Relaxed structures from a DFT study of the Zn vacancy at the perfect basal screw dislocation in ZnO (P63mc)

They can include metastable forms and reference structures, such as a clean host or a free molecule. Learned potentials proposed many of the starting structures, and made any amorphous part.

The defect in the perfect supercell (O288Zn287, charge -2), relaxed in r2SCAN:
575
Lattice="16.8108 -15.6338 0 16.8108 15.6338 0 0 0 12.941" pbc="T T T"
O 18.681 -13.235 0
Zn 14.94 -13.032 0
O 14.914 -11.043 0
O 20.617 -11.029 0
Zn 18.681 -10.633 0
Zn 13.055 -10.429 0
O 18.681 -8.544 0
O 13.048 -8.446 0
O 24.307 -8.449 0
Zn 20.529 -7.894 0
Zn 9.314 -7.818 0
Zn 14.925 -7.839 0
O 14.924 -5.853 0
O 20.547 -5.89 0
O 9.315 -5.843 0
O 26.172 -5.845 0
Zn 18.679 -5.267 0
Zn 7.442 -5.202 0
Zn 13.058 -5.228 0
Zn 24.302 -5.227 0
O 18.68 -3.279 0
O 7.45 -3.232 0
O 13.064 -3.248 0
O 24.294 -3.248 0
O 29.893 -3.236 0
Zn 9.31 -2.603 0
Zn 14.937 -2.644 0
Zn 20.547 -2.648 0
Zn 26.165 -2.616 0
Zn 3.688 -2.548 0
O 3.949 -0.684 0
O 14.942 -0.662 0
O 20.544 -0.667 0
O 9.337 -0.627 0
O 26.141 -0.637 0
O 31.72 -0.623 0
Zn 7.44 -0.01 0
Zn 13.075 -0.024 0
Zn 18.677 -0.041 0
Zn 24.275 -0.023 0
Zn 29.879 0.006 0
O 18.677 1.937 0
O 7.489 1.979 0
O 13.085 1.955 0
O 24.27 1.956 0
O 29.863 1.987 0
Zn 3.746 2.553 0
Zn 9.348 2.596 0
Zn 14.951 2.577 0
Zn 20.544 2.57 0
Zn 26.137 2.596 0
O 20.543 4.545 0
O 9.363 4.579 0
O 14.954 4.553 0
O 26.129 4.574 0
Zn 7.486 5.2 0
Zn 13.09 5.196 0
Zn 18.677 5.176 0
Zn 24.263 5.197 0
O 18.676 7.146 0
O 13.09 7.171 0.001
O 24.262 7.171 0
Zn 9.362 7.809 0
Zn 14.96 7.801 0.001
Zn 20.54 7.79 0
O 14.956 9.767 0
O 20.545 9.752 0
Zn 13.103 10.427 0
Zn 18.678 10.403 0
O 18.676 12.347 0
Zn 14.969 13.041 0.001
O 15.842 -13.644 1.625
Zn 17.736 -13.081 1.622
O 12.113 -11.047 1.619
Zn 15.86 -10.439 1.622
Zn 21.5 -10.437 1.621
O 10.247 -8.448 1.618
O 15.855 -8.447 1.619
O 21.503 -8.445 1.626
Zn 17.75 -7.896 1.597
Zn 12.118 -7.825 1.618
Zn 23.365 -7.832 1.617
O 6.524 -5.856 1.617
O 17.74 -5.891 1.614
O 12.118 -5.845 1.618
O 23.365 -5.849 1.617
Zn 15.878 -5.257 1.617
Zn 21.485 -5.255 1.609
Zn 10.248 -5.214 1.617
Zn 27.11 -5.215 1.617
O 4.656 -3.261 1.625
O 15.874 -3.269 1.617
O 21.486 -3.268 1.615
O 10.257 -3.237 1.616
O 27.097 -3.238 1.619
Zn 17.743 -2.65 1.615
Zn 6.493 -2.582 1.611
Zn 12.125 -2.62 1.617
Zn 23.353 -2.635 1.618
Zn 28.973 -2.601 1.618
O 17.743 -0.668 1.617
O 23.344 -0.654 1.618
O 6.574 -0.618 1.647
O 12.141 -0.642 1.617
O 28.934 -0.625 1.619
Zn 4.643 0.001 1.605
Zn 10.267 -0.009 1.615
Zn 15.877 -0.036 1.616
Zn 21.476 -0.036 1.617
Zn 27.076 -0.005 1.618
Zn 32.715 -0.001 1.599
O 15.881 1.942 1.617
O 21.474 1.943 1.618
O 4.7 1.991 1.636
O 10.288 1.972 1.618
O 27.065 1.974 1.618
Zn 6.551 2.6 1.62
Zn 12.153 2.59 1.617
Zn 17.747 2.569 1.618
Zn 23.339 2.582 1.617
Zn 28.939 2.605 1.618
O 17.748 4.544 1.619
O 6.572 4.586 1.627
O 12.161 4.568 1.619
O 23.337 4.558 1.618
Zn 10.293 5.205 1.616
Zn 15.884 5.185 1.618
Zn 21.469 5.184 1.619
Zn 27.06 5.207 1.618
O 10.298 7.184 1.618
O 15.882 7.156 1.62
O 21.47 7.156 1.62
Zn 12.166 7.814 1.618
Zn 17.75 7.79 1.619
Zn 23.33 7.809 1.617
O 12.164 9.789 1.619
O 17.75 9.753 1.62
Zn 15.896 10.421 1.615
Zn 21.46 10.42 1.613
O 15.877 12.374 1.611
Zn 17.767 13.087 1.583
O 17.706 -11.028 1.671
O 0.836 -0.678 1.78
Zn 14.93 -13.035 3.239
O 14.91 -11.048 3.246
O 20.559 -11.04 3.244
Zn 13.053 -10.429 3.238
Zn 18.681 -10.438 3.24
O 13.051 -8.446 3.237
O 18.685 -8.445 3.245
O 24.309 -8.444 3.238
Zn 9.314 -7.818 3.235
Zn 14.928 -7.836 3.236
Zn 20.553 -7.84 3.236
O 14.926 -5.852 3.237
O 20.552 -5.854 3.237
O 9.317 -5.842 3.235
O 26.172 -5.842 3.236
Zn 18.675 -5.259 3.227
Zn 7.445 -5.204 3.23
Zn 13.059 -5.228 3.234
Zn 24.3 -5.226 3.234
O 18.678 -3.272 3.233
O 7.456 -3.233 3.231
O 13.064 -3.247 3.234
O 24.294 -3.246 3.236
O 29.902 -3.232 3.235
Zn 3.722 -2.591 3.223
Zn 9.317 -2.606 3.233
Zn 14.937 -2.638 3.232
Zn 20.547 -2.649 3.232
Zn 26.165 -2.614 3.236
O 14.943 -0.657 3.234
O 20.543 -0.666 3.234
O 9.357 -0.63 3.243
O 26.143 -0.636 3.238
O 31.715 -0.615 3.249
Zn 1.874 0.001 3.193
Zn 7.483 0.009 3.244
Zn 13.076 -0.021 3.233
Zn 18.677 -0.04 3.234
Zn 24.277 -0.02 3.235
Zn 29.875 0.006 3.237
O 18.678 1.938 3.235
O 7.498 1.99 3.245
O 13.085 1.958 3.235
O 24.27 1.958 3.236
O 29.858 1.987 3.24
Zn 3.735 2.604 3.228
Zn 9.358 2.605 3.237
Zn 14.952 2.579 3.235
Zn 20.543 2.573 3.235
Zn 26.137 2.597 3.236
O 20.542 4.549 3.237
O 9.369 4.585 3.239
O 14.955 4.556 3.238
O 26.129 4.576 3.236
Zn 7.496 5.208 3.239
Zn 13.092 5.201 3.235
Zn 18.676 5.183 3.237
Zn 24.262 5.2 3.236
O 13.093 7.176 3.236
O 18.677 7.154 3.24
O 24.262 7.175 3.236
Zn 9.364 7.813 3.235
Zn 14.962 7.81 3.236
Zn 20.539 7.801 3.235
O 14.96 9.779 3.238
O 20.543 9.766 3.238
Zn 13.104 10.431 3.233
Zn 18.677 10.422 3.229
O 18.684 12.375 3.234
Zn 14.977 13.054 3.216
O 18.688 -13.642 3.257
O 3.755 -0.621 3.257
Zn 6.521 -2.597 4.849
Zn 17.744 -2.646 4.85
Zn 32.709 -0.007 4.833
Zn 15.894 10.437 4.849
Zn 21.462 10.431 4.848
O 15.886 12.406 4.849
Zn 17.761 13.057 4.831
O 15.868 -13.65 4.855
Zn 17.741 -13.032 4.852
O 12.113 -11.048 4.857
O 17.737 -11.044 4.865
Zn 15.87 -10.439 4.851
Zn 21.496 -10.428 4.853
O 15.865 -8.451 4.854
O 10.248 -8.447 4.853
O 21.499 -8.443 4.857
Zn 12.119 -7.825 4.854
Zn 17.737 -7.839 4.852
Zn 23.365 -7.827 4.853
O 17.737 -5.853 4.854
O 6.523 -5.845 4.852
O 12.119 -5.845 4.853
O 23.364 -5.845 4.854
Zn 10.25 -5.215 4.852
Zn 15.867 -5.238 4.853
Zn 21.49 -5.236 4.852
Zn 27.11 -5.213 4.852
O 15.871 -3.256 4.853
O 21.488 -3.254 4.853
O 4.662 -3.233 4.854
O 10.261 -3.238 4.851
O 27.1 -3.236 4.853
Zn 12.129 -2.62 4.852
Zn 23.357 -2.628 4.853
Zn 28.976 -2.6 4.85
O 17.744 -0.664 4.851
O 0.95 -0.612 4.878
O 6.554 -0.621 4.861
O 12.15 -0.642 4.855
O 23.343 -0.649 4.853
O 28.938 -0.625 4.861
Zn 4.679 0.014 4.852
Zn 10.283 -0.004 4.855
Zn 15.877 -0.034 4.851
Zn 21.475 -0.033 4.851
Zn 27.079 -0.006 4.856
O 15.882 1.945 4.852
O 21.473 1.945 4.853
O 4.686 1.996 4.856
O 10.294 1.975 4.856
O 27.064 1.974 4.855
Zn 6.547 2.61 4.853
Zn 12.158 2.595 4.853
Zn 17.748 2.573 4.853
Zn 23.338 2.586 4.852
Zn 28.936 2.604 4.857
O 17.748 4.549 4.854
O 6.56 4.593 4.856
O 12.164 4.573 4.855
O 23.334 4.563 4.853
Zn 10.299 5.21 4.854
Zn 15.886 5.194 4.853
Zn 21.468 5.193 4.854
Zn 27.061 5.208 4.854
O 10.3 7.189 4.854
O 15.886 7.166 4.855
O 21.469 7.165 4.856
Zn 12.168 7.818 4.853
Zn 17.752 7.81 4.854
Zn 23.329 7.816 4.852
O 12.165 9.793 4.853
O 17.751 9.777 4.855
O 18.688 -13.633 6.471
Zn 14.939 -13.038 6.471
O 14.925 -11.051 6.471
O 20.559 -11.037 6.471
Zn 13.062 -10.431 6.47
Zn 18.684 -10.432 6.471
O 13.054 -8.448 6.47
O 18.681 -8.445 6.471
O 24.308 -8.441 6.471
Zn 9.315 -7.818 6.47
Zn 14.928 -7.836 6.471
Zn 20.551 -7.834 6.471
O 14.926 -5.852 6.471
O 20.552 -5.85 6.471
O 9.319 -5.842 6.471
O 26.172 -5.84 6.471
Zn 7.448 -5.206 6.471
Zn 13.058 -5.227 6.471
Zn 18.679 -5.241 6.471
Zn 24.302 -5.224 6.471
O 18.68 -3.259 6.471
O 7.461 -3.232 6.471
O 13.065 -3.247 6.471
O 24.295 -3.245 6.471
O 29.903 -3.229 6.471
Zn 3.725 -2.59 6.471
Zn 9.325 -2.606 6.471
Zn 14.936 -2.633 6.471
Zn 20.549 -2.638 6.471
Zn 26.167 -2.614 6.471
O 14.947 -0.653 6.471
O 20.544 -0.658 6.47
O 3.757 -0.616 6.471
O 9.352 -0.629 6.471
O 26.139 -0.637 6.471
O 31.76 -0.614 6.471
Zn 1.885 0.017 6.471
Zn 7.481 0.008 6.471
Zn 13.081 -0.018 6.471
Zn 18.675 -0.038 6.47
Zn 24.275 -0.018 6.47
Zn 29.9 -0.002 6.471
O 18.677 1.94 6.47
O 7.492 1.988 6.471
O 13.089 1.961 6.47
O 24.268 1.96 6.47
O 29.871 1.981 6.471
Zn 3.741 2.611 6.47
Zn 9.355 2.606 6.47
Zn 14.955 2.582 6.47
Zn 20.542 2.575 6.47
Zn 26.134 2.599 6.471
O 9.365 4.586 6.471
O 14.957 4.559 6.471
O 20.541 4.551 6.47
O 26.126 4.577 6.47
Zn 7.494 5.211 6.471
Zn 13.095 5.206 6.471
Zn 18.676 5.19 6.47
Zn 24.26 5.204 6.47
O 13.096 7.181 6.471
O 18.678 7.162 6.471
O 24.261 7.179 6.47
Zn 9.364 7.815 6.471
Zn 14.964 7.819 6.471
Zn 20.539 7.814 6.471
O 14.962 9.791 6.471
O 20.541 9.784 6.471
Zn 13.101 10.431 6.471
Zn 18.675 10.437 6.471
O 18.673 12.403 6.471
Zn 14.97 13.047 6.471
O 15.868 -13.65 8.087
Zn 17.741 -13.032 8.089
O 12.113 -11.048 8.083
O 17.737 -11.044 8.076
Zn 15.87 -10.439 8.09
Zn 21.496 -10.428 8.088
O 15.864 -8.451 8.086
O 10.248 -8.447 8.088
O 21.499 -8.443 8.084
Zn 12.119 -7.825 8.087
Zn 17.737 -7.839 8.089
Zn 23.365 -7.827 8.089
O 17.736 -5.853 8.087
O 6.523 -5.845 8.089
O 12.119 -5.845 8.088
O 23.364 -5.845 8.088
Zn 10.25 -5.215 8.09
Zn 15.867 -5.238 8.088
Zn 21.49 -5.236 8.089
Zn 27.11 -5.213 8.089
O 15.871 -3.256 8.088
O 21.488 -3.254 8.088
O 4.662 -3.233 8.087
O 10.261 -3.238 8.09
O 27.1 -3.236 8.089
Zn 6.521 -2.597 8.092
Zn 12.129 -2.62 8.09
Zn 17.744 -2.646 8.091
Zn 23.357 -2.628 8.088
Zn 28.976 -2.6 8.091
O 17.744 -0.664 8.089
O 0.95 -0.612 8.064
O 6.554 -0.621 8.08
O 12.15 -0.642 8.087
O 23.343 -0.649 8.088
O 28.938 -0.625 8.08
Zn 4.679 0.014 8.089
Zn 10.283 -0.004 8.086
Zn 15.877 -0.034 8.09
Zn 21.475 -0.033 8.09
Zn 27.079 -0.006 8.085
Zn 32.709 -0.007 8.109
O 15.882 1.945 8.088
O 21.473 1.945 8.088
O 4.686 1.996 8.084
O 10.293 1.975 8.085
O 27.064 1.974 8.086
Zn 6.548 2.61 8.088
Zn 12.158 2.595 8.087
Zn 17.748 2.573 8.088
Zn 23.337 2.586 8.088
Zn 28.936 2.604 8.084
O 17.748 4.549 8.086
O 6.56 4.593 8.085
O 12.164 4.573 8.087
O 23.334 4.563 8.087
Zn 10.299 5.21 8.087
Zn 15.886 5.194 8.088
Zn 21.468 5.193 8.087
Zn 27.061 5.208 8.087
O 10.3 7.189 8.088
O 15.886 7.166 8.087
O 21.469 7.165 8.085
Zn 12.168 7.818 8.089
Zn 17.752 7.809 8.088
Zn 23.329 7.816 8.088
O 12.165 9.793 8.089
O 17.751 9.777 8.086
Zn 15.894 10.437 8.093
Zn 21.462 10.431 8.093
O 15.886 12.406 8.093
Zn 17.761 13.057 8.11
O 18.688 -13.642 9.685
Zn 14.93 -13.036 9.703
O 14.91 -11.048 9.695
O 20.559 -11.04 9.697
Zn 13.053 -10.429 9.703
Zn 18.681 -10.438 9.701
O 13.051 -8.446 9.704
O 18.685 -8.445 9.696
O 24.309 -8.444 9.704
Zn 9.314 -7.818 9.706
Zn 14.928 -7.836 9.705
Zn 20.553 -7.84 9.705
O 14.926 -5.852 9.704
O 20.552 -5.854 9.704
O 9.317 -5.842 9.706
O 26.172 -5.842 9.706
Zn 18.675 -5.259 9.715
Zn 7.445 -5.204 9.711
Zn 13.059 -5.228 9.707
Zn 24.3 -5.226 9.707
O 18.678 -3.272 9.708
O 7.456 -3.233 9.71
O 13.064 -3.247 9.708
O 24.294 -3.246 9.706
O 29.902 -3.232 9.707
Zn 3.722 -2.591 9.718
Zn 9.317 -2.606 9.708
Zn 14.936 -2.638 9.71
Zn 20.547 -2.649 9.709
Zn 26.165 -2.614 9.706
O 14.943 -0.657 9.707
O 20.543 -0.666 9.707
O 3.756 -0.621 9.684
O 9.357 -0.63 9.698
O 26.143 -0.636 9.704
O 31.715 -0.615 9.694
Zn 1.874 0.001 9.748
Zn 7.483 0.009 9.697
Zn 13.076 -0.021 9.708
Zn 18.677 -0.04 9.707
Zn 24.277 -0.02 9.706
Zn 29.875 0.006 9.704
O 18.677 1.938 9.705
O 7.498 1.99 9.696
O 13.085 1.958 9.706
O 24.27 1.958 9.705
O 29.858 1.987 9.701
Zn 3.735 2.604 9.713
Zn 9.359 2.605 9.704
Zn 14.952 2.579 9.705
Zn 20.543 2.573 9.705
Zn 26.137 2.597 9.705
O 20.542 4.549 9.704
O 9.369 4.585 9.702
O 14.955 4.556 9.704
O 26.129 4.576 9.705
Zn 7.496 5.208 9.703
Zn 13.092 5.201 9.707
Zn 18.676 5.183 9.704
Zn 24.262 5.2 9.705
O 13.093 7.176 9.706
O 18.677 7.154 9.702
O 24.262 7.175 9.704
Zn 9.364 7.813 9.706
Zn 14.962 7.81 9.706
Zn 20.539 7.801 9.706
O 14.96 9.778 9.703
O 20.544 9.766 9.704
Zn 13.104 10.431 9.708
Zn 18.677 10.422 9.713
O 18.684 12.375 9.706
Zn 14.977 13.054 9.726
O 0.837 -0.678 11.162
O 15.842 -13.644 11.317
Zn 17.736 -13.081 11.319
O 12.113 -11.047 11.322
O 17.706 -11.028 11.271
Zn 15.86 -10.439 11.319
Zn 21.5 -10.437 11.32
O 10.247 -8.448 11.323
O 15.855 -8.447 11.321
O 21.503 -8.445 11.315
Zn 17.75 -7.895 11.344
Zn 12.118 -7.825 11.322
Zn 23.365 -7.832 11.325
O 6.524 -5.856 11.325
O 17.74 -5.891 11.327
O 12.118 -5.845 11.323
O 23.365 -5.849 11.324
Zn 15.877 -5.257 11.324
Zn 21.485 -5.255 11.332
Zn 10.248 -5.214 11.325
Zn 27.11 -5.215 11.324
O 4.656 -3.261 11.316
O 15.874 -3.269 11.324
O 21.486 -3.268 11.326
O 10.257 -3.237 11.326
O 27.097 -3.238 11.323
Zn 6.493 -2.582 11.33
Zn 12.125 -2.62 11.325
Zn 17.743 -2.65 11.326
Zn 23.353 -2.635 11.324
Zn 28.973 -2.601 11.323
O 17.743 -0.668 11.324
O 23.344 -0.654 11.323
O 6.574 -0.618 11.294
O 12.141 -0.642 11.324
O 28.934 -0.625 11.322
Zn 4.643 0.001 11.336
Zn 10.267 -0.009 11.327
Zn 15.876 -0.036 11.325
Zn 21.476 -0.036 11.323
Zn 27.076 -0.005 11.323
Zn 32.716 -0.001 11.344
O 15.881 1.943 11.323
O 21.474 1.943 11.322
O 4.7 1.991 11.304
O 10.288 1.972 11.323
O 27.065 1.974 11.323
Zn 6.551 2.6 11.321
Zn 12.153 2.59 11.324
Zn 17.747 2.569 11.322
Zn 23.339 2.582 11.323
Zn 28.939 2.605 11.323
O 17.748 4.544 11.322
O 6.572 4.586 11.315
O 12.161 4.568 11.323
O 23.337 4.558 11.322
Zn 10.293 5.205 11.325
Zn 15.884 5.185 11.323
Zn 21.469 5.184 11.322
Zn 27.06 5.207 11.323
O 10.298 7.184 11.324
O 15.882 7.156 11.322
O 21.47 7.156 11.321
Zn 12.166 7.814 11.324
Zn 17.75 7.79 11.323
Zn 23.33 7.809 11.324
O 12.164 9.789 11.323
O 17.75 9.753 11.321
Zn 15.896 10.421 11.327
Zn 21.46 10.42 11.328
O 15.877 12.374 11.331
Zn 17.767 13.087 11.357
